Calculated properties

## tetragonal perovskite NaTaO3
GGA-PBEsol results
remark: without LO-TO splitting
highest zone-center phonon frequency: 909 cm⁻¹